1. trigonal CdTiTeO6 in P-31c: DFT-PBEsol conduction-band effective mass 0.51 m_e
2. tetragonal Tl2MnSnTe4 in I-42m: rSCAN largest single-site spin moment (m_max) 4.283 μB
3. monoclinic Hf3Te2Se in C2/m: r2SCAN+D3(BJ) volume per atom 23.4 Å³ per atom
4. orthorhombic U3O8 in Cmmm, optimized from a Cmmm geometry: PBEsol+SOC (remark: doubtful) net magnetization 0.09 μB/atom
5. orthorhombic Sr2GeO4 in Fddd, [100] axis strained uniaxially by +1.6%: DFT-r2SCAN energy difference ΔE with respect to the unstrained lattice 1.403 meV per atom, uniaxial stress σ (positive in tension) 1.896 GPa
6. LuPd5Al4 in P4/mmm: DFT-PBEsol (remark: without LO-TO splitting) highest optical phonon frequency at Γ 327 1/cm
7. tetragonal MgFe2B2 in I4/mmm: DFT (LDA) (remark: not the ground state) net magnetization 0.40 μB/atom
8. Cu3Rh2PtNi2 in Cm: PET-OMat-S (machine-learned potential) lowest zone-centre optic mode frequency (negative when imaginary) 65.98 1/cm